DFT results

| crystal | space group | case | functional | remark | result |
|---|---|---|---|---|---|
| rhombohedral Cs$_{4}$CdNi$_{3}$F$_{12}$ | R$\bar{3}$m | - | r2SCAN+U and HSE06 | - | strongest infrared line 392 cm-1; strongest infrared line's intensity 1342 km/mol; total infrared intensity 3715 km/mol; highest polar longitudinal frequency 464 cm-1 |
| Fe2O(SO4)2 | C2/m | - | r2SCAN+U | has imaginary modes | most imaginary phonon frequency -18 cm-1; highest phonon frequency 1271 cm-1; highest longitudinal phonon frequency at gamma 1267 cm-1 |
| monoclinic AgSeF$_{5}$ | Cc | - | DFT (r2SCAN) | - | computed non-polar reference's band gap 0.67 eV |
| Cs2KRhF6 | Fm-3m | - | DFT (r2SCAN) | - | electronic permittivity 2.42; ionic permittivity 3.80; refractive index 1.55; birefringence 0.000; reflectance below the gap 0.047; electronic polarisability 14.3 Å³ per formula unit |
| cubic VWMo$_{2}$ | Fm$\bar{3}$m | - | PBEsol with spin–orbit coupling | - | highest phonon energy 36 meV |
| moissanite-6H (SiC) | - | holes | HSE06 with spin–orbit coupling | - | Seebeck coefficient at 600 K (doping 1e+18 per cm³) 682 μV/K; Seebeck coefficient at 600 K (doping 1e+19 per cm³) 484 μV/K; Seebeck coefficient at 600 K (doping 1e+20 per cm³) 287 μV/K; Seebeck coefficient at 600 K (doping 1e+21 per cm³) 111 μV/K |
| Ba2MgZrS5 | Cmc21 | - | r2SCAN+rVV10 and r2SCAN | - | mean longitudinal polar phonon 29 meV |
| SrZrSi3O9 | P-6c2 | - | DFT (r2SCAN) | without LO-TO splitting | highest zone-center phonon frequency 1114 cm⁻¹ |
| trigonal Li$_{3}$TbBi$_{2}$ | P$\bar{3}$m1 | n-type conduction | r2SCAN with spin–orbit coupling | The undoped crystal's own electrons and holes change the coefficient by 10 μV/K or more up to 10²¹ per cm³ at 300 K, up to 10²¹ at 600 K and up to 10²¹ at 900 K, and the second set's often at heavier doping and lower temperature too. Those values hang on the overlap, and on giving electrons and holes the same relaxation time. r2SCAN can close a real gap. In the DFT code and without spin-orbit coupling, HSE06 gives these bands a gap of 0.02 eV | Seebeck coefficient at 300 K (doping 1e+18 per cm³) -17 μV/K; Seebeck coefficient at 300 K (doping 1e+19 per cm³) -17 μV/K; Seebeck coefficient at 300 K (doping 1e+20 per cm³) -22 μV/K; Seebeck coefficient at 300 K (doping 1e+21 per cm³) -40 μV/K |
| IrTaO4 | I41md | at 600 K | DFT (r2SCAN) | - | cubic forces at classical thermal displacements percent of harmonic 19; four phonon percent of heat carrying phonons scattering 9; tunnelling percent of conductivity 10 |
| monoclinic SrLaMgTaO$_{6}$ | Pc | - | DFT (r2SCAN) | - | rms displacement along one axis at 0 K (Sr) 0.040 Å; rms displacement along one axis at 0 K (La) 0.035 Å; rms displacement along one axis at 0 K (Mg) 0.048 Å; rms displacement along one axis at 0 K (Ta) 0.027 Å; rms displacement along one axis at 0 K (O) 0.057 Å |
| monoclinic ZnAl$_{2}$Te$_{2}$Se$_{2}$ | C2 | temp. 600 K | r2SCAN+rVV10 | - | median free path (heat carriers) 45 nm; median speed (heat carriers) 2.1 km/s; median lifetime (heat carriers) 19 ps |
| triclinic Cd$_{2}$P$_{2}$O$_{7}$ | P$\bar{1}$ | - | DFT (r2SCAN) | - | electron Frohlich coupling 2.50; electron polaron binding 129 meV; electron polaron mass 0.72 m_e; hole Frohlich coupling 7.03; mean longitudinal polar phonon 50 meV |
| orthorhombic Ba$_{2}$ZnSb$_{2}$ | Cmc2$_{1}$ | - | r2SCAN+rVV10 | without LO-TO splitting | highest zone-center phonon frequency 146 cm⁻¹ |
| tetragonal MgGeN$_{2}$ | I$\bar{4}$2d | temp. 600 K | DFT (r2SCAN) | - | lattice thermal conductivity within one 100 nm grain (a) 16 W/(m K); lattice thermal conductivity within one 100 nm grain (b) 16 W/(m K); lattice thermal conductivity within one 100 nm grain (c) 18 W/(m K) |
| orthorhombic Ca$_{2}$ZrO$_{4}$ | Pbam | holes | r2SCAN with spin–orbit coupling | - | highest power factor over relaxation time (300 K) 15 ×10¹⁰ W/(m K² s); highest power factor over relaxation time (600 K) 24 ×10¹⁰ W/(m K² s); highest power factor over relaxation time (900 K) 27 ×10¹⁰ W/(m K² s) |